r2SCAN+rVV10 run on CuTaO₃ [R3̄c, #167] finished: formation energy from the elements = -2.28 eV atom⁻¹
r2SCAN's bands fitted to HSE06's (with spin-orbit coupling) run on Ag₂HgSiTe₄ [Pc, #7] finished: HSE06+SOC band gap of the bands used = 0.92 eV
r2SCAN+DMFT at 600 K with no U on the anions and a fixed double counting, paramagnetic, from the conductivity under 0.5 eV run on CuFe₆Ga₂Ge₂Te₆ [P3̄m1, #164], double counting: fixed, bands: r2scan, kelvin: 600, wavelength: 5000 finished: DMFT plasma frequency from the optical conductivity below 0.5 eV = 2.38 eV
HSE06+D3 run on ScInSeS [R3m] finished: calculated bandgap energy = 0.51 eV
r2SCAN meta-GGA run on LiAlS₂ [P4̄m2, #115] finished: ε∞ (r2SCAN) = 4.00
Meep, on r2SCAN run on Sc₄Ru₃Al [Im3̄m, #229] finished: 365 nm extinction ratio as a wire-grid polarizer = 36.6 dB, wire-grid polarizer transmittance at 365 nm = 64 %
r2SCAN meta-GGA run on Mn4Al3Si5 [P2] finished: shear modulus G = 95 GPa, Young's modulus E = 229 GPa
Boltzmann equation in r2SCAN+U, with Pb's mass set to 85.5 run on PbCu2O2 [C2/c], temperature: 300, mass of: Pb, mass: 85.5 finished: r2SCAN+U Boltzmann-transport lattice thermal conductivity κ_lat at 300 K, averaged over x, y and z, with the mass of one element artificially changed = 3.18 W/m-K, largest principal value of the r2SCAN+U BTE lattice thermal conductivity tensor at 300 K after mass substitution on one element = 4.04 W/m-K, lattice thermal conductivity along the least conductive direction at 300 K (BTE, r2SCAN+U, atomic mass of one element modified) = 2.64 W/m-K, max/min anisotropy of κ_lat at 300 K from the r2SCAN+U phonon BTE with mass substitution on one element = 1.53, directionally averaged lattice thermal conductivity of the isotopically pure crystal at 300 K from the Boltzmann transport equation using r²SCAN+U, with an altered atomic mass for one element = 3.20 W/m-K, mean fractional linewidth ⟨Γ/ω⟩ at T = 300 K from the phonon BTE (r2SCAN+U, one element assigned a different mass) = 2.32 %
DFT (PBEsol) run on Mg₃GeBr₃ [Pm3̄m, #221] (remark: the magnetic order is undecided) finished: net spin moment = 0.00 μ_B/atom
r2SCAN meta-GGA run on (2 1 1) CdAs₂ surface [I4₁22, #98] (remark: perhaps lowered by a distortion) finished: surface energy = 0.52 J/m^2
linear response in PBEsol run on CaZn₉Si₂ [I4₁/amd, #141] finished: total EPC strength = 0.78
r2SCAN meta-GGA run on Mg2BeN2 [R-3m], (10-11) surface finished: surface energy = 1.03 J/m^2
HSE06 hybrid DFT run on CaLu₂O₄ [P2/m, #10] finished: calculated bandgap energy = 4.60 eV
r2SCAN meta-GGA run on AlCrP₂O₂N₄ [P2₁/m, #11] finished: calculated bandgap energy = 2.74 eV
r2SCAN meta-GGA run on CaIrSi [P4/nmm, #129] finished: bulk elastic modulus = 81 GPa
r2SCAN+rVV10 run on ordered GaSb₀.₇₅As₀.₂₅ [P4̄3m, #215] finished: bulk elastic modulus = 59 GPa
r2SCAN+rVV10 run on NaGe₃P₃ [Pmc2₁, #26] finished: formation energy from the elements = -0.19 eV atom⁻¹
r2SCAN meta-GGA run on Li₆Ag₃Sn [P4/mmm, #123] finished: net spin moment = 0.00 μ_B/atom
Eliashberg theory (on r2SCAN's linear response, with PBEsol's spin-orbit correction) run on Rb₃Na₂Hg₉ [Immm, #71] finished: λ⟨ω²⟩ (r2SCAN, with any SOC correction) = 18 meV², α²F-weighted log-average phonon energy from r2SCAN, including any correction for SOC = 4.0 meV
r2SCAN+rVV10 run on Ag₃Sn [P6₃/mmc, #194] finished: plasma frequency along the a axis = 6.23 eV, plasma frequency for light polarized along b = 6.23 eV, plasma frequency along the c axis = 6.74 eV, plasma frequency maximized over polarization directions = 6.74 eV
HSE06 hybrid DFT run on ordered Ga₀.₅Al₁.₅O₃ [Pna2₁, #33] finished: net spin moment = 0.00 μ_B/atom
r2SCAN meta-GGA run on (0 0 1) Mg₂AsI₆Br surface [C2/m, #12] finished: surface energy = 0.02 J/m^2
r2SCAN meta-GGA run on GaVO₄ [P3₁21, #152] finished: bulk elastic modulus = 16 GPa
Boltzmann equation in PET-OMat, on a structure that the potential relaxed and DFT didn't run on CuPdPt₂O₆ [Cmmm, #65], temperature: 300 finished: relative coherence contribution to the lattice thermal conductivity at 300 K (BTE, machine-learned potential) = 0.95 %, 4ph share of the total scattering rate of heat-carrying phonons at 300 K (phonon BTE with an ML potential) = 4.0 %, MFP below which phonons contribute 50% of κ_lat at 300 K (ML potential, BTE) = 63.9 nm, a-axis lattice thermal conductivity at 300 K (BTE, machine-learned potential) = 19.01 W/m-K, lattice thermal conductivity κb at 300 K from BTE calculations with an ML potential = 14.33 W/m-K, c-axis lattice thermal conductivity at 300 K from the Boltzmann transport equation with a machine-learned potential = 43.88 W/m-K